DFT results

HSE06 on r2SCAN geometries run on amorphous InGaZnO4 of low density (5.24 g/cm³), O atom (neighbours Ga at 1.92 Å (which has 4 O), Zn at 1.98 Å (4 O), Zn at 2.04 Å (4 O), In at 2.24 Å (4 O); 3.11 Å from the defect) at an O vacancy (charge +1; the missing O was bonded to 1 In, 1 Ga and 1 Zn; nearest metals In at 2.3 Å, Zn at 2.6 Å, Zn at 2.8 Å, Ga at 2.9 Å and In at 3.1 Å) (remark: not checked against measurements; a learned potential made the glass; it may ionize in a larger cell; this form is never the stable one in HSE06) finished: ¹⁷O isotropic hyperfine coupling constant = -138 MHz, smallest-magnitude principal value of the ¹⁷O hyperfine tensor = -127 MHz, ¹⁷O hyperfine principal value (intermediate in magnitude) = -127 MHz, ¹⁷O hyperfine coupling A_zz (largest-magnitude principal value) = -159 MHz